r2SCAN+D3(BJ) run on Ag3KSe4Zr in P-43m finished: formation energy = -0.81 eV per atom
SevenNet-l3i5 (machine-learned potential) run on InNiSr in Pnma finished: formation energy = -0.25 eV per atom
HSE06 run on BaIrGeO6 in P312 (remark: not the ground state; doubtful: it includes the strain energy of another functional's geometry) finished: formation energy = -1.53 eV per atom
PBEsol run on Cd2ZnNAs in P21/m finished: formation energy = 0.23 eV per atom